Computed values

Q: What does DFT-PBE give for the (11-20) facet of CuPt-ordered InGaSb2 (4.5 Å thick film)?
A: The average nearest-neighbor distance is 2.701 Å, the slab thickness between the outermost nuclei is 3.081 Å and the shortest interatomic distance is 2.648 Å.

Q: What does MACE-MPA-0 (machine-learned potential) give for ScIrSi3 (space group I4mm, no. 107)?
A: The G_VRH is 39.23 GPa, the Young's modulus (Voigt–Reuss–Hill average) is 107.4 GPa, the C11 is 161.0 GPa, the C12 is 101.2 GPa, the C13 is 117.6 GPa and the C33 is 278.9 GPa.

Q: What does DFT-PBEsol give for ZnCd2F2Br4 (space group I4/mmm) (remark: doubtful)?
A: The harmonic average of the effective mass of holes over crystal directions is 0.583 m_e.

Task: estimate the DFT-PBE result for the (11-20) facet of LaYO3 (space group P3m1, no. 156) (7.6 Å thick film).
Answer: calculated bandgap 2.84 eV